Computed values

According to r²SCAN-D4//PBE0-D3(BJ), the gas-phase reaction SiCl3CH3 → CH3 + SiCl3 (remark: not checked against measurements) has a molar reaction enthalpy at 298 K of 361.5 kJ mol⁻¹.

At the optB88-vdW on rev-vdW-DF2 geometries level, an ordered monolayer of the aminosilane C22H49NSi (O-H* + R-SiMe2(NMe2) → O-SiMe2R* + HNMe2, R = octadecyl) on α-quartz SiO2(0001) with a surface concentration of geminal silanols of 9.7 × 10¹⁴ cm⁻² (coverage 1.95 molecules nm⁻², 2 per surface cell) (remark: not checked against measurements) shows an energy change per molecule on reaction of the gas with the uncoated surface (negative if energy is released) of -2.52 eV.

According to HSE06 ΔSCF on r²SCAN geometries, S on O's site next to interstitial Ga in β-Ga2O3 (space group C2/m) (charge +1, on the Ga site with 6 O at 1.94 to 2.08 Å and the O site with 3 Ga at 1.84 to 1.94 Å, atom: O with 4 Ga at 1.90 to 2.13 Å, 2.1 Å from the defect) (remark: such values missed their lab check) has an O 1s binding energy shift with respect to the corresponding site in the pristine bulk of 0.92 eV and an O 1s XPS chemical shift vs. the mean of all oxygen sites in the defect-free crystal of 1.05 eV.

According to RPBE on r²SCAN+rVV10 geometries, Ti adatom on free-standing graphene with a divacancy having 4 edge C atoms substituted by O (remark: the same calculation in r2SCAN+rVV10 missed its lab check) has an energy at the penetration transition state, referenced to the free atom of -0.81 eV and a ΔETS for passing through the sheet (ref. adatom on pristine sheet) of 0.32 eV.

According to one-shot HSE06 on r²SCAN+rVV10 orbitals and geometries, an unsupported 6-cation-layer (001) slab cleaved from ferroelectric o-HfO2 (Pca21) (polar axis c, with 1 × (O²⁻ added on the positive face and O²⁻ taken off on the negative face) per 26 Å² cell, faces named by its polarization as cut) (remark: not checked against measurements; the film left that phase as it relaxed, and what it became depends on the search) has a surface excess energy per unit area relative to the parent crystal, averaged over both sides of 1.383 J m⁻² and a ΔE_tot w.r.t. the bulk P21/c phase of 448.7 meV per cation.

According to DFT (r2SCAN), an O atom (bonded to 2 In and 1 Ga; 2.98 Å from the defect) at an O vacancy holding one H (charge +1; as H on metal; the missing O was bonded to 2 In and 1 Ga; nearest metals In at 1.9 Å, In at 2.1 Å, Ga at 2.6 Å, Ga at 3.1 Å and Ga at 3.3 Å) in amorphous In-Ga oxide (In:Ga = 2:1) (remark: not checked against measurements; a learned potential made the glass; without the cell's charged background, about 0.2 eV higher per unit of positive charge; with the core hole its sign may differ) has an initial-state ΔBE(O 1s) vs. the O mean in the defect-free film of -0.29 eV and an O 1s BE shift (initial state only, same atom, defective minus pristine) of 0.07 eV.

According to transition-state theory on r²SCAN+rVV10, the reaction Si-H + H2 → Si-H + H2 of one molecule with one Si-H bond in amorphous silicon nitride with 20 at.% incorporated H (SiN:H, simulated as Si44N62H26) (for one reaction site picked to give a low-energy product, where H bonded to 1 Si is displaced from Si bonded to 1 H and 3 N, breaking a 1.47 Å bond) (remark: not checked against measurements; the glass is a bond-switching model; other bonds change too; may be several orders of magnitude too high; no tunnelling or back reaction) has a log10(k/s⁻¹) at 25 °C, with the molecule already next to the bond of -33.4 and a decadic logarithm of the rate in s⁻¹, normalised per bond, with the dissolved molecules in equilibrium with 1 bar of gas at 25 °C of -34.8.

According to PBE0-D3(BJ) on r²SCAN+rVV10 geometries, the reaction Si-CH3 + HF → Si-F + CH4 of one molecule with one Si-CH3 bond in a-SiCN:H (39 at.% H, Si36N22C28H54) (at the bond with the lowest-energy activated complex found) (remark: barely checked against measurements; the glass is a bond-switching model; probably about 0.2 eV too low, to judge by coupled cluster on molecules) has a reaction barrier measured from the molecule's most stable state beside the bond of 1.85 eV.

At the r²SCAN+rVV10 level, tetragonal (P42/nmc) ZrO2 co-doped with La on 6.25% and Gd on 6.25% of the cation sites, with compensating vacancies on 3.12% of the O sites (no applied stress, one SQS realization with cell contents Zr28La2Gd2O62) (remark: not checked against measurements) shows a mean optical dielectric constant of 4.99.

At the TASK level, amorphous In2O3 (remark: a learned potential made the glass; not checked against measurements) shows a ⟨me*⟩ of 0.239 m_0.

At the ωB97M-V//ωB97X-D3(BJ) level, the breakup of the free negative ion MoSF3⁻ into MoSF2⁻ and F fragments (remark: not checked against measurements) shows an energy change on dissociation at 0 K of 5.06 eV.

According to B2GP-PLYP-D3(BJ)//ωB97X-D3(BJ), the gas-phase dissociation GaMe(NMe3) → GaMe + NMe3 (remark: not checked against measurements) has a 0 K bond dissociation energy of 0.52 eV.

At the rev-vdW-DF2 level, the Ta_Co defect 2.1 Å beneath the Al/Co-terminated (110) surface of CoAl (remark: this method missed its lab check on pure metals) shows an incorporation energy of Ta in place of Co with respect to crystalline Ta and ferromagnetic crystalline Co of 1.35 eV.

According to harmonic transition-state theory on r²SCAN+rVV10//rev-vdW-DF2, C2H4(ads) → 2 CH2(ads) on W(110) (remark: the same calculation in rev-vdW-DF2 missed its lab check on barriers) has a log10(kf/s⁻¹) at 200 °C of 5.1, a log10(kf/s⁻¹) at 300 °C of 6.6, a log10(kf/s⁻¹) at 400 °C of 7.6, a log10 of the reverse rate coefficient in s⁻¹ per surface site at 300 °C, for unit coverages of the reacting species of 1.0 and a log10 of the reaction probability per gas-surface collision at 300 °C of 0.0.

At the RPBE//rev-vdW-DF2 level, the reaction Ru(tmm)(CO)3* → Ru(CH2C(CH)CH2)(CO)3* + H* on Ru/Si-terminated CsCl-type RuSi(110) (tmm: trimethylenemethane) (remark: the barrier may be too low, as DFT didn't follow the whole path) shows an apparent activation barrier, referenced to the gas-phase reactant of 1.69 eV.

At the binary-encounter-Bethe (BEB) theory on Hartree-Fock orbitals with an ωB97M-V threshold level, gaseous AsH2Ph (name: phenylarsine) (remark: not checked against measurements) shows a total electron-impact ionization cross section at 10 eV of 0.309 Å², a total electron-impact ionization cross section at 12 eV of 1.41 Å², a total electron-impact ionization cross section at 15 eV of 3.37 Å², a total electron-impact ionization cross section at 20 eV of 7.06 Å², a total electron-impact ionization cross section at 30 eV of 12.3 Å² and a total electron-impact ionization cross section at 50 eV of 16.4 Å².